methylated amorphous SiO2 with 2.8 Si-CH3/nm² and 1.4 OH/nm² (model of SiOCH), reaction O-H* + Ru(EtCp)2 → O-Ru(EtCp)* + EtCpH (Ru(EtCp)2 = bis(ethylcyclopentadienyl)ruthenium) at a full inhibitor layer of butyltrihydroxysilane (bound by Si(nBu)(OH)3 → SiC4H11O3* + H*; 2.8 per nm²), less one molecule per cell,, 1.45 nm² cell, gas at 10 Pa by transition-state theory on HSE06-D3(BJ)//r2SCAN+rVV10 (remark: not checked against measurements; one patch of a glass that a learned potential made; the slab may have a lower form; with estimated vibrations) -> base-10 logarithm of the per-site net rate in s⁻¹ at 150 °C, assuming no competing reactions -25.4, base-10 logarithm of the per-site net rate in s⁻¹ at 250 °C, assuming no competing reactions -20.8, base-10 logarithm of the per-site net rate in s⁻¹ at 350 °C, assuming no competing reactions -17.6
amorphous Si3N4 surface with 4.3 NH2 nm⁻² and 4.3 NH nm⁻², reaction [C5H7O2]* + Ru(cymene)(chd) → [C5H7O2]Ru(cymene)* + chd (Ru(cymene)(chd) = (1,3-cyclohexadiene)(p-cymene)ruthenium) at a full inhibitor layer of acetylacetone (enol) (bound by Hacac + NH2* → C5H7O2* + NH3; 3.4 per nm²), 1.16 nm² cell, gas at 10 Pa by transition-state theory on r2SCAN+rVV10 (remark: not checked against measurements; its edge-sharing tetrahedra may be unusually reactive; no saddle was found; one patch of a glass that a learned potential made; the products lie above the transition state; the slab has a lower form; with estimated vibrations) -> base-10 logarithm of the per-site net rate in s⁻¹ at 150 °C, assuming no competing reactions -25.6, base-10 logarithm of the per-site net rate in s⁻¹ at 250 °C, assuming no competing reactions -20.7, base-10 logarithm of the per-site net rate in s⁻¹ at 350 °C, assuming no competing reactions -17.4
bare W(110), reaction C3H7Si* → C3H7* + Si* at a full inhibitor layer of trichloro(propyl)silane (bound by Si(nPr)Cl3 → SiC3H7* + 3 Cl*; 1.3 per nm²), 1.48 nm² cell by transition-state theory on r2SCAN+rVV10 (remark: this method missed its lab check on layers' densities and losses; the product can fall back, so it assumes a further step that takes 1 s; the products may lie far above their lowest places) -> base-10 logarithm of the per-site net rate in s⁻¹ at 150 °C, assuming no competing reactions -15.6, base-10 logarithm of the per-site net rate in s⁻¹ at 250 °C, assuming no competing reactions -12.6, base-10 logarithm of the per-site net rate in s⁻¹ at 350 °C, assuming no competing reactions -10.6, base-10 logarithm of the per-site net rate in s⁻¹ at 450 °C, assuming no competing reactions -9.1
amorphous HfO2 with 6.7 OH per nm², reaction [C5H13O2Si]* + HfCp(NMe2)3 → NMe2* + [C5H13O2Si]Hf(C5H5)(NMe2)2* (HfCp(NMe2)3 = (cyclopentadienyl)tris(dimethylamido)hafnium) at a full inhibitor layer of trimethoxy(propyl)silane (bound by Si(nPr)(OMe)3 + H* → SiC5H13O2* + CH4O; 2.5 per nm²), 1.19 nm² cell, gas at 10 Pa by transition-state theory on optB88-vdW//r2SCAN+rVV10 (remark: not checked against measurements; from a constrained structure, not a true saddle; one patch of a glass that a learned potential made; the final products' energy is unknown; with estimated vibrations) -> base-10 logarithm of the per-site net rate in s⁻¹ at 150 °C, assuming no competing reactions -34.0, base-10 logarithm of the per-site net rate in s⁻¹ at 250 °C, assuming no competing reactions -28.9, base-10 logarithm of the per-site net rate in s⁻¹ at 350 °C, assuming no competing reactions -25.4
amorphous Al2O3 film surface with an areal OH density of 7.2/nm², reaction C3H7Cl2Si* + H2 → C3H8Cl2Si + H* at a full inhibitor layer of trichloro(propyl)silane (bound by Si(nPr)Cl3 + H* → SiC3H7Cl2* + HCl; 2.7 per nm²), 1.11 nm² cell, gas at 10 Pa by transition-state theory on r2SCAN+rVV10 (remark: this method missed its lab check on layers' densities and losses; a higher saddle may lie on the way; one patch of a glass that a learned potential made; other bonds change too; the loss may only thin the layer; the slab has a lower form) -> base-10 logarithm of the per-site net rate in s⁻¹ at 150 °C, assuming no competing reactions -21.6, base-10 logarithm of the per-site net rate in s⁻¹ at 250 °C, assuming no competing reactions -17.0, base-10 logarithm of the per-site net rate in s⁻¹ at 350 °C, assuming no competing reactions -13.9, base-10 logarithm of the per-site net rate in s⁻¹ at 450 °C, assuming no competing reactions -11.7
Ru(0001) (clean surface), reaction [CH2O3S]H* + RuO4 → [CH2O3S]ORuO2(OH)* at a full inhibitor layer of methanesulfonic acid (bound by MeSO3H → CH3SO3* + ½ H2; 5.7 per nm²), 1.57 nm² cell, gas at 10 Pa by transition-state theory on r2SCAN+rVV10 (remark: not checked against measurements; each molecule is taken to wait as the bound ion; the adsorbed precursor is ionized, so this holds only at about one per cell; with estimated vibrations) -> base-10 logarithm of the per-site net rate in s⁻¹ at 150 °C, assuming no competing reactions -4.0, base-10 logarithm of the per-site net rate in s⁻¹ at 250 °C, assuming no competing reactions -1.1, base-10 logarithm of the per-site net rate in s⁻¹ at 350 °C, assuming no competing reactions 0.8
bare Cu(111), reaction HfCl4 → HfCl3* + Cl* at a full inhibitor layer of 1,2,4-triazole (bound by triazole → C2H2N3* + ½ H2; 5.4 per nm²), 1.48 nm² cell, gas at 10 Pa by transition-state theory on optB88-vdW//r2SCAN+rVV10 (remark: not checked against measurements; from a constrained structure, not a true saddle; the inhibitors move aside, over an unknown barrier; the product can fall back, so it assumes a further step that takes 1 s; with estimated vibrations) -> base-10 logarithm of the per-site net rate in s⁻¹ at 150 °C, assuming no competing reactions 1.8, base-10 logarithm of the per-site net rate in s⁻¹ at 250 °C, assuming no competing reactions 1.6, base-10 logarithm of the per-site net rate in s⁻¹ at 350 °C, assuming no competing reactions 1.4